## α-In2Se3 homobilayer (both tetrahedrally coordinated sides at the interface) switching from AcBbA BcCaB to AcBbA CaAbC by interlayer sliding, out-of-plane pressure of 2 GPa, stacking labeled bottom to top, anions in uppercase
LDA results
remark: not checked against measurements; a layer's own planes slip at some shifts, so it may keep its form only by symmetry
lattice constant a (taken from the isolated layer and kept fixed): 3.982 Å
change in the vacuum-to-vacuum electric potential difference, top minus bottom: 41.1 mV
2D ferroelectric polarization (half the magnitude of the out-of-plane dipole change per area on switching): 0.182 pC/m

## InGaZnO4 in the amorphous state, O atom (bonded to 1 In, 1 Ga and 1 Zn; to 1 In, 2 Ga and 1 Zn without the defect; 1.81 Å from the defect) at interstitial H (charge +1; as a hydroxyl; nearest metals Zn at 2.2 Å, Zn at 2.4 Å, In at 2.5 Å, Ga at 2.7 Å and Ga at 2.8 Å)
HSE06 on r2SCAN geometries results
remark: such values missed their lab check; a learned potential made the glass
¹⁷O quadrupolar coupling constant C_Q: 4.26 MHz

## gaseous NbF4Cl, name: chlorotetrafluoroniobium
B2GP-PLYP-D3(BJ)//ωB97X-D3(BJ) results
remark: not checked against measurements
vertical ionization energy: 12.97 eV
ionization energy (adiabatic): 11.22 eV
vertical EA: 1.58 eV
EA_ad: 2.31 eV
negative-ion vertical detachment energy: 2.88 eV

## wurtzite-type AlN with boron on 16.7% of the cation sites, filling adjoining basal planes sequentially, Al40B8N48 supercell, cell shape and volume relaxed to zero stress
r²SCAN results
remark: the same calculation in r2SCAN+rVV10 missed its lab check
optical dielectric constant normal to the c-axis: 4.29
optical dielectric constant along the c-axis: 4.42

## the gas-phase dissociative ionization e⁻ + C4F10 → CF3CFCF2CF3 + F⁺ + 2 e⁻, parent molecule: decafluorobutane
PBE0-D3(BJ)//ωB97X-D3(BJ) results
0 K thermochemical limit for the reaction: 22.13 eV

## gaseous AlOBr, name: bromooxoaluminium
binary-encounter-Bethe (BEB) theory on Hartree-Fock orbitals with an ωB97M-V threshold results
remark: not checked against measurements
maximum total electron-impact ionization cross section: 8.28 Å²
electron ionization (EI) cross-section peak energy: 69 eV

## 2D GeS (monolayer, SnS prototype), +4% armchair strain, transverse lattice parameter fixed, optimized from a polar starting geometry
HSE06 on r2SCAN+rVV10 geometries results
remark: not checked against measurements
2D electric polarization in the plane of the sheet: 559 pC/m
Z_eff per metal atom over its polar displacement: 3.8 e

## TiN(111) with a complete NH monolayer at the would-be N positions, surface N atom (bonded to 3 Ti, and to Ti of the adsorbate; level with the adsorbate-free surface's top heavy atom) beside the adsorbed product of the step N-H* + TiCl4 → N-TiCl3* + HCl, surface coverage 1.08 nm⁻²
r2SCAN on r2SCAN+rVV10 geometries results
remark: an idealized termination; the product may have lower forms
Bader atomic charge q(N) in the electronic ground state: -1.49 e
final-state Bader charge of N, including the core-hole charge: -1.32 e

## gas-phase electron-impact dissociative ionization B(SH)3 + e⁻ → SH⁺ + B(SH)2 + 2e⁻
ωB97M-V//ωB97X-D3(BJ) results
remark: not checked against measurements
0 K thermochemical limit for the reaction: 14.74 eV

## reaction of adsorbed Al(CH3)3I with adsorbed MoO2I to form adsorbed Al(CH3)2I and MoO2(CH3)I on Mo(321)
optB88-vdW//rev-vdW-DF2 results
remark: this method puts whole depositions too far uphill
reaction energy for separately adsorbed reactants and products: -1.16 eV

## a-InGaZnO (In:Ga:Zn = 2:2:1), In atom (bonded to 5 O; 3.89 Å from the defect) at interstitial H (charge -1; as H on metal; nearest metals In at 1.8 Å, Ga at 1.9 Å, Zn at 3.3 Å, In at 3.4 Å and In at 3.4 Å)
LAK on r2SCAN geometries results
remark: such values missed their lab check, which had only other elements; a learned potential made the glass; usually not the lowest form at this charge; includes a lasting rearrangement of the glass
¹¹⁵In quadrupolar coupling constant C_Q: 150 MHz

## one HF molecule on free-standing graphene with a divacancy, dissociated and chemisorbed
r2SCAN+rVV10 results
remark: bonds of the sheet break open; one such state, which may not be the lowest
maximum atomic displacement Δr_max within the membrane: 0.77 Å
magnetic moment from the integrated net spin density: 0.00 μ_B

## CHCC adsorbed on Si-terminated NbSi2(10-12)
r2SCAN+rVV10//rev-vdW-DF2 results
remark: the same calculation in rev-vdW-DF2 missed its lab check; the surface itself rearranges
energy of formation from CH4(g) and H2(g): 4.03 eV

## Ga2O3 in the amorphous state, O atom (bonded to 3 Ga; 3.25 Å from the defect) at an O vacancy (charge 0; the missing O was bonded to 3 Ga; nearest metals Ga at 1.7 Å, Ga at 1.9 Å, Ga at 3.1 Å, Ga at 3.2 Å and Ga at 3.7 Å)
r²SCAN results
remark: such values missed their lab check; a learned potential made the glass; includes a lasting rearrangement of the glass
¹⁷O quadrupolar coupling constant C_Q: 4.79 MHz
quadrupole asymmetry parameter η: 0.06

## uncovered (110) face of tungsten, C atom (bonded to H and 2 C, and to W of the surface) of intact adsorbed Ru(EtCp)2, surface coverage 0.88 nm⁻²
r2SCAN ΔSCF on r2SCAN+rVV10 geometries results
remark: not checked against measurements; partly dissociated, with a bond stretched by over 18%
C 1s BE shift from Ru(EtCp)2 vapor (reference atom: C bonded to H, 2 C and Ru, with heavy neighbors at 1.43, 1.43 and 2.18 Å), with the work function of the surface before adsorption added: -1.02 eV
initial-state part of the C 1s shift (relative to C bonded to H, 2 C and Ru in gaseous Ru(EtCp)2, 1.43, 1.43 and 2.18 Å from its heavy neighbours, after adding the adsorbate-free surface's work function): 1.26 eV
final-state (screening) part of the C 1s shift (relative to C bonded to H, 2 C and Ru in gaseous Ru(EtCp)2, 1.43, 1.43 and 2.18 Å from its heavy neighbours, after adding the adsorbate-free surface's work function): -2.28 eV

## *CO2 → *CO + *O on Rh(211) predosed with oxygen to 15.0 atoms nm⁻², surface cell area 1.07 nm²
harmonic transition-state theory on RPBE//rev-vdW-DF2 results
remark: the barrier may be too high, as the path starts above the reactants' lowest state; the layer rearranges into a higher form than its reference, and a lower one may exist; the search may have missed a lower arrangement of the layer
log10(reaction probability per collision from the gas) at 300 °C, site blocking by the layer ignored: -32.4

## amorphous In-Ga-Zn oxide (In:Ga:Zn = 2:1:1), In atom (bonded to 6 O; 3.87 Å from the defect) (the lower in coupling of 2 such) at an O vacancy holding two H (charge 0; as two H on metals; the missing O was bonded to 2 In and 2 Zn; nearest metals Zn at 2.0 Å, In at 2.1 Å, In at 2.2 Å, Zn at 2.5 Å and Zn at 3.4 Å)
LAK on r2SCAN geometries results
remark: such values missed their lab check, which had only other elements; a learned potential made the glass
¹¹⁵In quadrupolar coupling constant C_Q: -83 MHz

## A-type lanthana, Zr-for-La substitution (Zr_La), lowest-energy configuration for each charge state
HSE06 results
remark: not checked against measurements
E_f(strained) − E_f(unstrained) for q = -1 at EF = E_VBM, hydrostatic ΔV/V0 = -1.5%: -21 meV
E_f(strained) − E_f(unstrained) for q = -1 at EF = E_VBM, hydrostatic ΔV/V0 = +1.5%: 0 meV
ΔE_form (-2% biaxial strain, (001) plane, q = -1, EF at VBM): -65 meV
ΔE_form (+2% biaxial strain, (001) plane, q = -1, EF at VBM): -131 meV
strain-induced shift in formation energy for the lowest-energy defect orientation, uniaxial stress along [100], -1% strain, q = -1, EF = E_VBM: -64 meV
strain-induced shift in formation energy for the lowest-energy defect orientation, uniaxial stress along [100], +1% strain, q = -1, EF = E_VBM: -78 meV

## a-InGaZnO (In:Ga:Zn = 2:1:2), O atom (of a hydroxyl; neighbours Zn at 1.96 Å (which has 3 O), Ga at 1.96 Å (5 O), Zn at 2.24 Å (5 O); H at 1.004 Å; 1.0 Å from the defect) at interstitial H (charge -1; as a hydroxyl; nearest metals Ga at 2.4 Å, Zn at 2.4 Å, Zn at 2.6 Å, Zn at 2.7 Å and Zn at 2.9 Å)
LAK on r2SCAN geometries results
remark: such values missed their lab check; a learned potential made the glass; metals trap two of the electrons, and in HSE06 such forms are almost never as stable as charge +1; includes a lasting rearrangement of the glass; the sign means little, as η is near 1
¹⁷O quadrupolar coupling constant C_Q: -4.74 MHz
quadrupole asymmetry parameter η: 0.87

## a-InZnO (In:Zn = 1:5), H that isn't a hydroxyl's at interstitial H (charge 0; with a neutral H atom or a hole on O)
r²SCAN results
remark: a learned potential made the glass; such forms are almost never the stable ones; some sites aren't minima in HSE06; some sites ionize in HSE06
average isotropic ¹H HFCC for 10 sites: 607 MHz
isotropic part of the hydrogen-1 hyperfine tensor (lowest of 10 sites): 258 MHz
maximum isotropic ¹H hyperfine coupling constant over 10 sites: 908 MHz
1σ(A_iso) for ¹H over 10 sites: 185 MHz

## theta-Al2O3 (C2/m), vacancy of Al next to a vacancy of O, charge +2, spin 3/2, on the Al site with 4 O at a mean 1.77 Å and the O site with 3 Al at a mean 1.83 Å, about Cs symmetry, nucleus: O with 3 Al at 1.79 to 1.94 Å, 4.77 Å from the atom with the most spin, mean of 2 alike
PBEsol on HSE06 geometries results
remark: the ground state is unsure
¹⁷O hyperfine coupling (Axx + Ayy + Azz)/3: -6.65 MHz
electron–nuclear dipolar coupling constant T for ¹⁷O (A∥ = A_iso + 2T): -19.6 MHz
¹⁷O nuclear quadrupole coupling e²Qq/h: -4.20 MHz
Voronoi spin population of the atom: 0.375 electrons

## anatase TiO2 co-doped with 1 Bi substituting for Ti and 1 interstitial H per 8 formula units, most stable configuration found, cell and ions fully relaxed, P1 symmetry, ideal anatase axes (a ≤ b), single-domain response at fixed strain, T = 0 K
PBEsol results
remark: the same calculation in r2SCAN+rVV10 missed its lab check; the cell is polar, so this may be a frozen ferroelectric's response
mean static relative permittivity: 48.8
εa(0): 40.8
b-axis static dielectric constant: 75.9
static dielectric tensor component εcc: 29.7

## thermal atomic layer deposition of RhSi from cyclopentadienylrhodium dicarbonyl and then Si3H8 on the silicon-terminated RhSi(011) surface (MnP structure, b < a < c), doses: 10 Pa for 2 s then 100 Pa for 10 s, with 5 s purges
a mean-field microkinetic model on RPBE//rev-vdW-DF2 (worse than guessing on published processes) results
remark: this model missed its lab check; the model has no sink for the precursor's carbon, so any that stays limits growth; no growth of RhSi, with solid SiC favoured; that may be false, as this functional puts deposition too far uphill; not yet steady
net Rh growth per cycle at 200 °C: 0.00 atoms/nm²
net Si growth per cycle at 200 °C: 0.021 atoms/nm²

## the gas-phase silylation SiH(CH3)3 + SiH4 → CH3Si(CH3)2SiH3 + H2
ωB97X-D3(BJ) results
Si-Si distance (new bond in the first product): 2.33 Å
Si-Si Mayer bond order (new bond in the first product): 0.93
Hirshfeld charge of the reaction-site Si atom in the first product: 0.29 e
d(H–H) of the new bond in the second product: 0.76 Å
Mayer bond order between the two newly bonded H atoms of the second product: 1.00